Pd6Si (P4/mmm), at the lattice parameters of Au6Si / PBEsol / bulk modulus: 76 GPa
Ba3Bi2P4 (C2/c) / SevenNet-0 (machine-learned potential) (remark: doubtful: it relaxed to a cell whose proportions differ from the given one's by over 8%) / bulk modulus: 35 GPa
Rh6PdCu (C2/m) / MACE-MPA-0 (machine-learned potential) / bulk modulus: 230 GPa
gupeiite (triiron silicide) / PBEsol / bulk modulus: 229 GPa
WTiS4 (P-6m2) / rev-vdW-DF2 / bulk modulus: 53 GPa
MnIr2Sn4 (R-3m), on the lattice of MnIr2Al4 / PBEsol / bulk modulus: 405 GPa
V3In (P4/mmm), at the lattice parameters of Nb3In / HISS / bulk modulus: 34 GPa
WRhNi2 (P4/mmm), at the lattice parameters of TaRhNi2 / r2SCAN / bulk modulus: 245 GPa
Sc2PBi (P63/mmc) / LDA / bulk modulus: 87 GPa
Li3AgCl4 (R3m) / PBEsol / bulk modulus: 27 GPa
Zr3S (P6322) / PBEsol / bulk modulus: 120 GPa
WTiCo8Al2 (P3m1) / PET-OMat-S (machine-learned potential) / bulk modulus: 177 GPa